Ba2SrZn6 in P6/mmm was studied in r2SCAN, where its absorption cross section per particle volume (C_abs/V) for a small sphere immersed in water, 400 to 700 nm equals 40 μm²/μm³ and its absorption cross section per particle volume (C_abs/V) for a small sphere immersed in water, 700 to 1350 nm equals 5.8 μm²/μm³.

RhAl4Ge (rhodium aluminum germanide) in I41/amd was studied in r2SCAN, where its absorption cross section per particle volume (C_abs/V) for a small sphere immersed in water, 400 to 700 nm equals 9.5 μm²/μm³ and its absorption cross section per particle volume (C_abs/V) for a small sphere immersed in water, 700 to 1350 nm equals 8.2 μm²/μm³.

Within r2SCAN, SrNi4Si4 (strontium nickel silicide) in P42/nmc is found to have an absorption cross section per particle volume (C_abs/V) for a small sphere immersed in water, 400 to 700 nm of 16 μm²/μm³ and an absorption cross section per particle volume (C_abs/V) for a small sphere immersed in water, 700 to 1350 nm of 5.8 μm²/μm³.

Within r2SCAN, intermetallic HfRh5Zn2 in I4/mmm is found to have an absorption cross section per particle volume (C_abs/V) for a small sphere immersed in water, 400 to 700 nm of 11 μm²/μm³ and an absorption cross section per particle volume (C_abs/V) for a small sphere immersed in water, 700 to 1350 nm of 3.4 μm²/μm³.